## monoclinic ZrO2 (P21/c), Nb on Zr's site next to interstitial F, charge -1, spin 1/2, about C1 symmetry
PBEsol on HSE06 geometries results
net unpaired spin on all fluorine atoms combined: 0.01 electrons
net unpaired spin on all niobium atoms combined: 0.66 electrons
net unpaired spin on all oxygen atoms combined: 0.22 electrons
net unpaired spin on all zirconium atoms combined: 0.11 electrons

## Langmuir–Hinshelwood step acac(a) + CH3OH(a) → Hacac(a) + CH3O(a) over Rh(100), Hacac: acetylacetone (enol), acac: acetylacetonate
RPBE//rev-vdW-DF2 results
remark: close to its periodic image, so may depend on the cell's size; a lower minimum lies just before the saddle
barrier height from the separately adsorbed reactants: 0.51 eV

## In-substituted wurtzite Zn0.67Mg0.33O (cation-site fraction 4.17%) with compensating cation vacancies (cation-site fraction 2.08%), zero stress, one Zn29Mg16In2O48 special quasirandom structure (SQS), single-domain
r²SCAN+rVV10 results
remark: this method missed its lab check
d31 piezoelectric coefficient: -9.5 pm/V
d15 piezoelectric coefficient: -10.3 pm/V

## cleavage of the Si–O bond by aqueous HF2⁻ in the SiF3-OSi(OH)3 cluster model of SiO2, 4 extra explicit H2O, [etchant] = 1 M, associative pathway
r²SCAN-D4/SMD//B3LYP-D4 results
remark: this method missed its lab check; the change with temperature is unreliable
decadic logarithm of the Eyring–Polanyi rate per bond in s⁻¹ at 80 °C with etchant at 1 mol dm⁻³: 9.5

## reaction H2O* + O* → 2 OH* on Ru/Si-terminated CsCl-type RuSi(110) precovered with 14.4 Si per nm², slab cell with a surface area of 0.97 nm²
r²SCAN+rVV10//rev-vdW-DF2 results
remark: the same calculation in rev-vdW-DF2 missed its lab check on clean surfaces' barriers; the surface itself rearranges
barrier height from the separately adsorbed reactants: 0.52 eV

## amorphous oxide with a metal composition of In:Ga:Zn = 1:3:6, Ga atom (bonded to 4 O at 1.82 to 1.94 Å), melt-quench model no. 7, without defects
r²SCAN with semicore states results
remark: such values missed their lab check; a learned potential made the glass
⁷¹Ga quadrupolar coupling constant C_Q: 20.7 MHz

## cleavage of the Si–O bond by aqueous OH⁻ in the SiF3-OSi(OH)3 cluster model of SiO2, 6 extra explicit H2O, [etchant] = 1 M, associative pathway
ωB97M-V/SMD//B3LYP-D4 results
remark: this method missed its lab check
electronic energy ΔE of the prereaction complex referenced to the free reactants: -103.4 kJ mol⁻¹
electronic energy of TS1 (Si–O bond formation) relative to the isolated reactants: -96.6 kJ mol⁻¹
electronic energy of adduct IM1 with respect to the separated reactants: -114.0 kJ mol⁻¹
ΔE(TS2, 2 H transfers) relative to separated reactants: -97.5 kJ mol⁻¹
electronic energy of the second reaction intermediate (adduct) measured from the reactants at infinite separation: -177.1 kJ mol⁻¹
electronic energy change from the separated reactants to the third transition state, in which a new Si–O bond is formed: -137.1 kJ mol⁻¹

## amorphous indium gallium oxide with an atomic In:Ga ratio of 1:2, O atom (bonded to 2 In and 1 Ga at 1.85 to 2.05 Å), melt-quench model no. 3, without defects
LAK on r²SCAN geometries results
remark: such values missed their lab check; a learned potential made the glass
¹⁷O quadrupole coupling constant (C_Q): 2.29 MHz

## an α-In2Se3-type monolayer of GaInTe3 (Te-Ga-Te-In-Te from the bottom), relaxed from a polar start, fourfold metal below and sixfold above
PBEsol results
remark: not checked against measurements
calculated band gap E_g: 0.19 eV

## amorphous gallium zinc oxide with an atomic Ga:Zn ratio of 2:1, Zn atom (bonded to 4 O; 3.41 Å from the defect) at an O vacancy (charge +2; the missing O was bonded to 2 Ga and 1 Zn; nearest metals Ga at 2.3 Å, Ga at 2.5 Å, Ga at 2.6 Å, Zn at 3.1 Å and Ga at 3.4 Å)
r²SCAN results
remark: not checked against measurements; a learned potential made the glass; without the cell's charged background, about 0.2 eV higher per unit of positive charge; with the core hole its sign may differ
Zn 1s XPS binding energy shift (initial-state approximation) referenced to the mean of all Zn sites in the defect-free film: 0.06 eV
Zn 1s BE shift (initial state only, same atom, defective minus pristine): -0.03 eV

## amorphous In-Ga-Zn oxide (In:Ga:Zn = 2:1:2), O atom (bonded to 1 In and 3 Zn; 3.97 Å from the defect) at interstitial H (charge +1; as a hydroxyl; nearest metals Zn at 2.5 Å, Ga at 2.5 Å, Zn at 2.5 Å, In at 2.7 Å and In at 2.7 Å)
LAK on r²SCAN geometries results
remark: such values missed their lab check; a learned potential made the glass; includes a lasting rearrangement of the glass
¹⁷O quadrupole coupling constant (C_Q): 3.09 MHz

## adsorbed F2 on clean AlN(10-10), coverage 1.08 per nm², reacted: split into 2 × F (on Al), 1 F-F bond opened
r²SCAN+rVV10 results
remark: not checked against measurements
adsorption energy of the reacted state relative to the gas-phase molecule (negative if exothermic): -7.12 eV

## InGaZnO4 quenched into the amorphous state at 3 K ps⁻¹, O atom (bonded to 1 Ga and 2 Zn; 3.05 Å from the defect) at interstitial H (charge -1; as a hydroxyl; nearest metals Ga at 2.3 Å, Zn at 2.4 Å, Zn at 2.5 Å, Zn at 2.6 Å and In at 2.6 Å)
HSE06 on r²SCAN geometries results
remark: such values missed their lab check; a learned potential made the glass; it may ionize in a larger cell; metals trap two of the electrons, and in HSE06 such forms are almost never as stable as charge +1
¹⁷O quadrupole coupling constant (C_Q): 4.37 MHz

## CHCHCHCHC + O → CCHCHCHC + OH reaction with all species adsorbed on Pt(111)
harmonic transition-state theory on RPBE//rev-vdW-DF2 results
log₁₀(k_1/s⁻¹), forward step, per site with θ = 1 for each adsorbed reactant, T = 200 °C: 0.8
log₁₀(k_1/s⁻¹), forward step, per site with θ = 1 for each adsorbed reactant, T = 300 °C: 3.0
log₁₀(k_1/s⁻¹), forward step, per site with θ = 1 for each adsorbed reactant, T = 400 °C: 4.5
300 °C reverse rate constant per site at unit coverages, log10(k/s⁻¹): -2.6

## Ru36Si24O40 (amorphous), melted and then quenched
LDA on PBEsol geometries results
remark: its elements have begun to separate, so it may depend on the cell's size; a learned potential made the glass
DOS at E_F: 0.46 states/(eV atom)

## H_ad on Mo3Si(110) (Si termination), 7 H* per cell, areal density 10.3 nm⁻², weakest-binding H at its minimum-energy site, other H* staying adsorbed
rev-vdW-DF2 results
maximum host-atom displacement induced by all H atoms in the cell: 0.21 Å
host deformation energy E_def (per cell, all H atoms combined): 0.71 eV

## interstitial H in amorphous In-Si-Zn-O with an In:Si:Zn atomic ratio of 3:1:2
HISS results
remark: a learned potential made the glass; not checked against measurements; some of its traps are shallow in r2SCAN, and may ionise in a larger cell
spread (1σ) of the +1/-1 defect transition level over sites: 0.29 eV
std. dev. of ε(+1/-1) across sites, each charge state taken after any hop to lower energy: 0.29 eV

## oxygen vacancy with incorporated sulfur near the interface between amorphous ZrO2 and the amorphous Al2O3 beneath it, at a depth of 0.1 Å in amorphous Al2O3 from interface 1
HISS results
remark: one site in one model; includes a wider rearrangement of the stack; a lower structure may be missing; the passivant doesn't stay bonded at the defect; an unsure charge correction; not checked against measurements
binding energy E_b referenced to an isolated S atom, positive for a bound state, for the Fermi level at the valence band maximum of amorphous ZrO2: 11.74 eV

## transition state of the gas-phase protolysis Cu(dmap)2 + HN(CH3)2 → Cu(N(CH3)2)(dmap) + Hdmap, doublet path; Hdmap: 1-dimethylamino-2-propanol, dmap: 1-dimethylamino-2-propoxide
ωB97X-D3(BJ) results
unsigned imaginary frequency ν_i: 880 cm⁻¹
Hirshfeld fragment charge (first reactant): 0.13 e
spin density summed over the first reactant's atoms: 0.91

## (2×1) Si(100) with H on every dimer atom, one each, etch step F2(g) → 2 F (together on a further Si), with the surface's Si-Si and Si-H parted, and Si-H formed (the first reaction of F2 near the Si-Si dimer bond of (*Si)2(*SiH)SiF), 1.18 nm² slab cell
RPBE//r²SCAN+rVV10 results
remark: not checked against measurements; other bonds change too
ΔE_rxn (separated reactants → product): -6.56 eV

## β-Si3N4 (P63/m), B on Si's site next to Hf on Si's site, charge 0, spin 1/2, about Cs symmetry, nucleus: Hf with 5 N at 1.97 to 2.62 Å, part of the defect, 2.04 Å from the atom with the most spin
r²SCAN on HSE06 geometries results
remark: the isotropic part lacks core polarization
isotropic hyperfine coupling constant of ¹⁷⁷Hf: -23.8 MHz
dipolar ¹⁷⁷Hf hyperfine coupling constant T (A∥ = a_iso + 2T): 4.39 MHz

## zinc-blende InP (F-43m), complex of a Be-for-In substitution and antisite P on the In sublattice, lowest formation energy configuration for each q
DD-r²SCAN results
lowest principal elastic dipole moment at charge +1 and E_F = E_v (positive sign: defect expands the lattice): -17.5 eV
middle of the three eigenvalues of the elastic dipole P, charge state q = +1, Fermi level pinned at the VBM, P > 0 for expansion: -17.3 eV
largest elastic dipole eigenvalue at charge +1, Fermi energy at the valence-band maximum (positive if the lattice expands): -15.9 eV

## bare, distorted (100) surface of cubic TaN, O atom (bonded to C; one of 2 alike) of intact adsorbed dicobalt hexacarbonyl tert-butylacetylene, at a coverage of 0.65/nm²
r²SCAN ΔSCF on r²SCAN+rVV10 geometries results
remark: not checked against measurements; the thin slab distorts; the surface is metastable, as it has a lower form; a lower magnetic state wasn't used; partly dissociated, with a bond stretched by over 18%; the slab is probably too thin, so it may be 0.4 eV off; a charge-transfer final state, so the main line may lie higher
ΔE_B(O 1s) + Φ(adsorbate-free surface), relative to gaseous Co2(CO)6(HC≡CtBu), O bonded to C: -3.50 eV
final-state (screening) part of the O 1s shift (relative to O bonded to C in gaseous CCTBA, after adding the adsorbate-free surface's work function): -1.95 eV

## polar orthorhombic Hf0.5Zr0.5O2 (space group Pca2_1) with 12.5% of the cations replaced by Al and 6.25% by Mo, cell and ions relaxed to zero stress, single Hf13Zr13Al4Mo2O64 SQS cell, single-domain state, 1 along the long axis, 3 along P measured from the fluorite phase
LDA results
remark: not checked against measurements
elastic stiffness constant C44: 65 GPa
elastic stiffness constant C55: 51 GPa
elastic stiffness constant C66: 100 GPa

## reaction Ni(CH2CHCH2)(Cp)* → Ni(cyclo[CCHCHCHCH])(CH2CHCH2)* + H* on Si-terminated NiSi2(111) precovered with 5.2 CH3 per nm², slab cell with a surface area of 1.15 nm²
RPBE//rev-vdW-DF2 results
remark: only an estimate, as no saddle converged
transition-state energy referenced to the vapor-phase reactant: 2.36 eV
coverage-induced shift of the transition-state energy from its clean-surface value, both relative to the gas phase: 1.63 eV

## bare monoclinic-phase HfO2 (001) substrate, Cl atom (bonded to Si, and to Hf of the surface) of intact adsorbed SiMe3Cl, at a coverage of 0.95/nm²
PBEsol ΔSCF on r²SCAN+rVV10 geometries results
remark: not checked against measurements; the surface is metastable, as it has a lower form; at best metastable, as a reacted form is lower; a bond of the surface opens
Cl 2p3/2 binding energy minus that of Cl bonded to Si in gaseous SiMe3Cl: 0.91 eV

## amorphous In-Zn oxide (In:Zn = 1:5), In atom (bonded to 5 O; 3.17 Å from the defect) at interstitial H (charge -1; as a hydroxyl; nearest metals Zn at 2.4 Å, Zn at 2.5 Å, Zn at 2.7 Å, Zn at 2.8 Å and In at 2.8 Å)
r²SCAN results
remark: not checked against measurements; a learned potential made the glass; it may ionize in a larger cell; metals trap two of the electrons, and in HSE06 such forms are almost never as stable as charge +1; includes a lasting rearrangement of the glass; without the cell's charged background, about 0.2 eV higher per unit of positive charge; with the core hole its sign may differ
In 1s XPS binding energy shift (initial-state approximation) referenced to the mean of all In sites in the defect-free film: 0.04 eV
In 1s BE shift (initial state only, same atom, defective minus pristine): 0.12 eV

## ordered Hf0.5Zr0.5O2 (Pc), Ag-for-Hf substitution, μ_tot(q = +1) = 2 μB, μ_tot(q = 0) = 1 μB, q = 0 in a metastable atomic configuration
HSE06 results
remark: the same atoms are lower as another defect; the host itself traps this carrier about as well
(0/+) charge transition level above the VBM: 0.60 eV
(0/+) charge transition level below the CBM: 5.02 eV

## amorphous Ga-Zn oxide (Ga:Zn = 1:1), O atom (bonded to 2 Ga and 2 Zn; 3.00 Å from the defect) at an O vacancy (charge 0; the missing O was bonded to 2 Ga and 1 Zn; nearest metals Zn at 1.4 Å, Ga at 1.7 Å, Ga at 3.0 Å, Ga at 3.1 Å and Ga at 3.4 Å)
r²SCAN results
remark: such values missed their lab check; a learned potential made the glass
¹⁷O quadrupole coupling constant (C_Q): 2.74 MHz
EFG tensor asymmetry: 0.29

## reaction Ni(dmap)2* + H* → Ni(dmap)* + Hdmap* on Ni/Si-terminated NiSi(010) (axes b < a < c), Hdmap: 1-dimethylamino-2-propanol, dmap: 1-dimethylamino-2-propoxide
harmonic transition-state theory on r²SCAN+rVV10//rev-vdW-DF2 results
remark: the same calculation in rev-vdW-DF2 missed its lab check on barriers; the surface itself rearranges; the path's real top is probably higher; only an estimate, as no saddle converged
log₁₀(k_1/s⁻¹), forward step, per site with θ = 1 for each adsorbed reactant, T = 200 °C: 3.3
log₁₀(k_1/s⁻¹), forward step, per site with θ = 1 for each adsorbed reactant, T = 300 °C: 4.8
log₁₀(k_1/s⁻¹), forward step, per site with θ = 1 for each adsorbed reactant, T = 400 °C: 5.8
300 °C reverse rate constant per site at unit coverages, log10(k/s⁻¹): -1.8

## thermal Cu ALD on Cu(111) using Cu(P(CH3)3)(acac) followed by (CH3)3CNH2, doses: 10 Pa for 2 s then 100 Pa for 10 s, with 5 s purges, acac: acetylacetonate
a mean-field microkinetic model on optB88-vdW//rev-vdW-DF2 (worse than guessing on published processes) results
remark: this model missed its lab check; the model has no sink for the precursor's carbon, so any that stays limits growth; unlimited, CVD-like growth from an endless supply of gas
net Cu gain per ALD cycle at a substrate temperature of 100 °C: 57000 atoms/nm²

## an O vacancy near the interface of SiO2 on Si3N4 (model 2), 4.2 Å into the amorphous SiO2 from interface 1, at a site bonded to 2 Si
HSE06 results
remark: one site in one model; one charge is only metastable; this method missed its lab check
(+2/0) charge transition level above the VBM of amorphous Si3N4: -0.52 eV
CTL (+2/0) depth below the a-Si3N4 CBM: 4.96 eV
(+2/0) charge transition level above the VBM of amorphous SiO2: 2.18 eV
CTL (+2/0) depth below the a-SiO2 CBM: 5.29 eV
(+1/0) charge transition level above the VBM of amorphous Si3N4: -2.25 eV
CTL (+1/0) depth below the a-Si3N4 CBM: 6.70 eV